First-principles data

compound; space group; case; theory; remark; result
RaN₂; C2/c, no. 15; under biaxial strain of +0.75% in the (010) plane; PET-MAD-S 1.6 (machine-learned potential); -; "energy relative to the unstrained cell 0.335 meV/atom; mean in-plane stress, positive in tension 0.357 GPa"
CuCo₄Ta; F-43m, no. 216; under biaxial strain of +3% in the (001) plane; EAM (force field); -; "energy relative to the unstrained cell 12.95 meV/atom; mean in-plane stress, positive in tension 5.252 GPa"
Sn₅MgSe₆; C2/m, no. 12; [100], [010] shear strain component = +5.4%; MACE-MPA-0 (machine-learned potential); -; "energy relative to the unstrained cell 4.596 meV/atom; shear stress 1.005 GPa"
AlGaIn₂N₄; Imm2, no. 44; under biaxial strain of -1% in the (001) plane; SevenNet-l3i5 (machine-learned potential); -; "energy relative to the unstrained cell 1.408 meV/atom; mean in-plane stress, positive in tension -1.669 GPa"
CuPt₃Co₃; Cm, no. 8; [001], [010] shear strain component = +4.5%; PET-OMat-S (machine-learned potential); -; "energy relative to the unstrained cell 9.028 meV/atom; shear stress 4.807 GPa"
Sn₄GeTe₅; I4/mmm, no. 139; [001] axis strained by +3%, remaining dimensions unchanged; DFT (r2SCAN); -; "energy relative to the unstrained cell 9.098 meV/atom; uniaxial stress, positive in tension 2.796 GPa"
Ag₂GeSTe₂; Cmc2₁, no. 36; uniaxial [100] strain of +1.6%; DFT-PBEsol; -; "energy relative to the unstrained cell 0.755 meV/atom; uniaxial stress, positive in tension 0.594 GPa"
AlZn₂Au₄; I4/mmm, no. 139; under biaxial strain of +0.8% in the (001) plane; DFT (r2SCAN); doubtful; energy relative to the unstrained cell 0.402 meV/atom
B₄P₃As; I-42m, no. 121; uniaxial [001] strain of -3%; DFT-PBEsol; -; "energy relative to the unstrained cell 10.11 meV/atom; uniaxial stress, positive in tension -8.765 GPa"
AlCo₃Mn₂; Cmmm, no. 65; uniaxial [001] strain of +0.5%; PET-OMat-S (machine-learned potential); -; "energy relative to the unstrained cell 0.150 meV/atom; uniaxial stress, positive in tension 0.813 GPa"
CoFeLa₂O₆; R-3, no. 148; uniaxial [0001] strain of -0.75%; PET-OMat-S+D3(BJ) (machine-learned potential); -; "energy relative to the unstrained cell 0.471 meV/atom; uniaxial stress, positive in tension -1.761 GPa"
Pd₈Te; I4/mmm, no. 139; uniaxial [110] strain of +0.75%; MACE-MPA-0 (machine-learned potential); -; "energy relative to the unstrained cell 0.117 meV/atom; uniaxial stress, positive in tension 0.318 GPa"
Ag₂Ca; Imma, no. 74; under biaxial strain of +1% in the (001) plane; DFT-PBEsol; -; "energy relative to the unstrained cell 0.832 meV/atom; mean in-plane stress, positive in tension 0.612 GPa"
Zn₄Mg₄S₇Se; P3m1, no. 156; under biaxial strain of +1.5% in the (10-10) plane; MACE-MPA-0 (machine-learned potential); -; "energy relative to the unstrained cell 3.108 meV/atom; mean in-plane stress, positive in tension 1.486 GPa"
Pt₂CoFe₉; C2/m, no. 12; +4.5% equibiaxial strain in (001), other strain components zero; EAM (force field); -; "energy relative to the unstrained cell 63.00 meV/atom; mean in-plane stress, positive in tension 16.92 GPa"
CoIn3; P42/mnm; +0.8% biaxial strain in the (100) plane; PET-MAD-S 1.6 (machine-learned potential); -; "energy relative to the unstrained cell 0.982 meV/atom; mean in-plane stress, positive in tension 0.950 GPa"
Sc₅RbTe₄Se₄; Cm, no. 8; under biaxial strain of +2.4% in the (001) plane; DFT-PBEsol; -; "energy relative to the unstrained cell 6.588 meV/atom; mean in-plane stress, positive in tension 1.588 GPa"
ZnBeTe₂; P-4m2, no. 115; under biaxial strain of -1.5% in the (001) plane; PET-OMat-S+D3(BJ) (machine-learned potential); -; "energy relative to the unstrained cell 2.745 meV/atom; mean in-plane stress, positive in tension -1.222 GPa"
In3Ga4BSb8; P3m1; +2.4% uniaxial strain along [11-20], other dimensions held; PET-MAD-S 1.6 (machine-learned potential); -; "energy relative to the unstrained cell 4.063 meV/atom; uniaxial stress, positive in tension 1.825 GPa"
CaCdPH; P63mc; -2% biaxial strain in the (0001) plane; PET-OMat-S (machine-learned potential); -; "energy relative to the unstrained cell 5.175 meV/atom; mean in-plane stress, positive in tension -2.188 GPa"
CdPb₅Se₃Te₃; P3m1, no. 156; -4.5% equibiaxial strain in (11-20), other strain components zero; hybrid DFT (HSE06); doubtful: two programs disagree under PBEsol; energy relative to the unstrained cell 48.43 meV/atom
LuSe₂; Pmmn, no. 59; uniaxial [100] strain of +1.5%; PET-OMat-S (machine-learned potential); doubtful: the cells may differ in a second way, such as a distortion that only some of them made, so their differences needn't come from the stated change; "energy relative to the unstrained cell -10.10 meV/atom; uniaxial stress, positive in tension 1.048 GPa"
InCd₃; Pm-3m, no. 221; under biaxial strain of +2.4% in the (001) plane; r2SCAN-L; doubtful; energy relative to the unstrained cell 6.068 meV/atom
Pt10CdIn; Cmmm; +1.6% biaxial strain in the (001) plane, other dimensions held; PET-MAD-S 1.6 (machine-learned potential); -; "energy relative to the unstrained cell 9.925 meV/atom; mean in-plane stress, positive in tension 6.017 GPa"
Cu₂SrSe₄; I4₁/a, no. 88; under biaxial strain of +1.2% in the (001) plane; DFT (r2SCAN); -; "energy relative to the unstrained cell 1.171 meV/atom; mean in-plane stress, positive in tension 0.694 GPa"
TiCl₂; Fmm2, no. 42; under biaxial strain of -0.5% in the (010) plane; r2SCAN+D3(BJ); -; "energy relative to the unstrained cell 0.546 meV/atom; mean in-plane stress, positive in tension -0.921 GPa"
Ni₅V; Cmmm, no. 65; [001] axis strained by +3%, remaining dimensions unchanged; SevenNet-0 (machine-learned potential); -; "energy relative to the unstrained cell 7.567 meV/atom; uniaxial stress, positive in tension 7.242 GPa"
D019 Ir₃Mo; -; under biaxial strain of -1.5% in the (0001) plane; DFT (r2SCAN); -; "energy relative to the unstrained cell 15.75 meV/atom; mean in-plane stress, positive in tension -12.01 GPa"
SrLi₂K₂P₂; R-3m, no. 166; under biaxial strain of -2% in the (0001) plane; DFT-PBEsol; -; "energy relative to the unstrained cell 4.522 meV/atom; mean in-plane stress, positive in tension -1.216 GPa"
Ca5Bi2O2; P4/mmm; +3.6% biaxial strain in the (001) plane; BLYP; -; "energy relative to the unstrained cell 20.69 meV/atom; mean in-plane stress, positive in tension 3.527 GPa"
SrNaSb; P6₃/mmc, no. 194; uniaxial [1-100] strain of +1%; SCAN+rVV10; -; "energy relative to the unstrained cell 0.166 meV/atom; uniaxial stress, positive in tension 0.183 GPa"
Pd₄FeMn₃; P2/m, no. 10; +1% equibiaxial strain in (001), other strain components zero; PET-OMat-S (machine-learned potential); -; "energy relative to the unstrained cell 2.613 meV/atom; mean in-plane stress, positive in tension 2.776 GPa"